DFT results

At the r2SCAN meta-GGA level, Al4Co4Ni4Cu3Ag (space group Immm) (remark: doubtful: it includes the strain energy of another functional's geometry) shows a formation energy of -0.2 eV/atom. According to r2SCAN meta-GGA, an YNiAl3(001) slab (space group Pnma) (t_film = 15.8 Å) has a work function of 2.9 eV. According to SCAN+rVV10, a Hg-on-Zn substitution in Mg5Zn (space group R32) (substituted fraction x = 1/8) (remark: doubtful: it includes the strain energy of another functional's geometry) has a substitution energy of -0.8 eV. At the DFT (PBEsol) level, Be6NiO8 (space group Fm-3m) shows a volume of 7 Å³/atom. According to HSE06 hybrid DFT, the (11-20) surface of HgGeS (space group P3m1) (7.1 Å film) has a calculated smallest direct gap of 1.745 eV. At the r2SCAN meta-GGA level, V2AgS4 (space group Imm2) shows a calculated band gap of 0.0 eV. According to PBEsol+DMFT, MgInVCl6 (space group P312) has a largest lasting moment of a d shell in the paramagnet of 2.852 μB and a largest instantaneous moment of a d shell of 3.007 μB. According to DFT (PBEsol), Ni3CuSn3 (space group Cm) has a lowest optical phonon at the zone centre (negative if imaginary) of 68.67 cm⁻¹. At the DFT (PBEsol) level, stishovite (SiO2) (space group P42/mnm) shows a lattice constant a of 4.194 Å, a lattice constant c of 2.683 Å, a density of 4.228 g/cm³, a mean distance to the nearest neighbour of 1.768 Å and a mean distance from Si to its 6 nearest neighbours of 1.783 Å. Measurements on it find a = 4.179, c = 2.665 Å (stishovite, 298 K, X-ray diffraction) and a density of 4.3 g/cm³ (stishovite). According to mBEEF, K3RbAl4As4O2 (space group P1) has a mean electron effective mass of 0.34 m_e. At the r2SCAN meta-GGA level, a Hf-on-Zn substitution in chalcopyrite-type zinc silicon diphosphide (substituted fraction x = 1/8) (remark: doubtful) shows a net spin moment of the cell of 1.925 μB. At the AM05 level, a Ti-on-Y substitution (site 1 of 3) in Y6NiI10 (space group P-1) (substituted fraction x = 1/12) shows a calculated gap between filled and empty levels of 0.174 eV. At the HSE06 hybrid DFT level, a neutral Au-on-Mg antisite defect in MgAuF5 (space group P-1) (periodic cell with 28 atoms) shows a calculated widest gap near the Fermi level of 2.340 eV, a calculated gap between filled and empty levels of 2.340 eV, a net spin moment of the cell of 1 μB and a largest spin moment on one atom of 0.696 μB. According to r2SCAN meta-GGA, Sc2GaF9 (space group P-3m1) (remark: doubtful) has a hole mass (harmonic mean over directions) of 3.199 m_e. At the PET-OMat-S (machine-learned potential) level, V5W3Pd4 (space group I4mm) shows a transverse speed of sound in a polycrystal of 1.642 km/s and an elastic Debye temperature of 226.1 K. According to r2SCAN meta-GGA, Nb substituting for Ge in MgGeP2 (space group I-42d) (1 in 8) has a substitution energy of 0.1 eV. According to HSE06 hybrid DFT, Cd2GeSiP4 (space group I-4) has a calculated widest gap near the Fermi level of 2.088 eV and a calculated gap between filled and empty levels of 2.088 eV. At the r2SCAN meta-GGA level, a N-on-O substitution (site 1 of 4) in LiYbW2O8 (space group P2/c) (substituted fraction x = 1/32) shows a density of states within about 0.4 eV of the Fermi level of 0.114 states/eV per atom. According to HSE06 hybrid DFT, the (100) surface plane of BaZnOS (barium zinc oxysulfide) (space group Pca2_1) (t_film = 6.2 Å) has a calculated smallest direct gap of 3.302 eV. At the DFT (PBEsol) level, CoAg3Ti4 (space group C222) shows a density of 7.699 g/cm³, a mean distance to the nearest neighbour of 2.703 Å, a lattice constant a of 5.498 Å, a lattice constant b of 7.952 Å, a lattice constant c of 5.664 Å and a mean distance from Ti to its 12 nearest neighbours of 2.815 Å. According to HSE06 hybrid DFT, Cu5GaAl2 (space group I4/mmm) (remark: doubtful: it includes the strain energy of another functional's geometry) has a formation energy of -0.2 eV/atom. According to rVV10, a Si-on-Sb substitution in C1b MnRhSb (substituted fraction x = 1/8) (remark: doubtful: it includes the strain energy of another functional's geometry) has a substitution energy of 0.2 eV. At the HSE06 hybrid DFT level, a neutral Sr vacancy in SrIn5 (space group P6/mmm) (36-atom cell) (remark: doubtful) shows a density of states within about 0.4 eV of the Fermi level of 0.435 states/eV per atom. According to r2SCAN meta-GGA, a neutral Mg vacancy in MgZr2Al (space group I4/mmm) (periodic cell with 32 atoms) has a mean outward shift of the defect site's first shell of neighbours of -0.038 Å and a largest shift of a host atom of 0.091 Å.